First-principles data

## K2CuIrH6 (P-3m1)
MACE-MPA-0+D3(BJ) (machine-learned potential) results
lowest optical phonon frequency at Γ (imaginary shown as negative): -61.93 1/cm

## cubic LiCo₂Si (Fm3̄m), cell parameters taken from MnCo₂Si
DFT-PBEsol results
remark: without LO-TO splitting
ω_max(Γ): 498 1/cm

## rhombohedral YZnSbS (R3̄m)
r2SCAN+D3(BJ) results
electron effective mass m*: 0.11 m0

## monoclinic Te₂SeSO₈ (Cm), biaxially strained by +1% in the (010) plane
revTPSS results
calculated lowest direct band-gap energy E_dir: 3.317 eV